Calculations on thermal ALD of Mo on Mo(110) from Mo((CH3)3CN)2(N(CH3)2)2, then HI, then H2 (doses: 10 Pa for 2 s then 100 Pa for 10 s then 100 Pa for 10 s, with 5 s purges) with a mean-field microkinetic model on r2SCAN+rVV10//rev-vdW-DF2 (worse than guessing on published processes) (remark: this model missed its lab check; the model has no sink for the precursor's carbon, so any that stays limits growth; no growth of Mo, with solid MoC favoured; that may be false, as this functional puts deposition too far uphill) yield a net Mo loading per cycle at T = 100 °C of 0.00 atoms/nm², a net Mo loading per cycle at T = 200 °C of 0.00 atoms/nm² and a net Mo loading per cycle at T = 300 °C of 0.00 atoms/nm².